DFT results

DFT-r2SCAN gives the vacancy–nitrogen complex (V_Ge–N_Ge) in Ge (at the measured lattice, charge -3, atom: Ge with 1 N at 1.95 Å and 3 Ge at 2.47 to 2.53 Å, 2.0 Å from the defect) a net Bader charge on Ge in the ground state of 0.49 e and a shift in the QTAIM atomic charge of Ge from its value in the defect-free crystal of 0.49 e.